Compound & Space group & Functional & Remark & Result \\
\hline
rhombohedral HgNi7C32O32 & No. 146 & r2SCAN+rVV10 & - & mass density 2.07 g/cm3; signed distance to the hull of all other phases (positive above) 426 meV atom⁻¹; cohesive energy per atom 5.78 eV per atom \\
orthorhombic BaSrTa2O7 & No. 71 & G0W0@r2SCAN & - & bandgap calculated with G0W0 4.23 eV \\
monoclinic GaV2O6 & No. 8 & r2SCAN+U & the magnetic order is undecided & maximum on-site magnetic moment 0.69 Bohr magnetons; saturation magnetisation μ_0M_s 0.10 T; energy by which FM order is favored over the best competing order 0.0 meV per magnetic atom \\
cubic distrontium silicide & - & HSE06 & - & theoretical direct gap Eg^dir 0.75 eV \\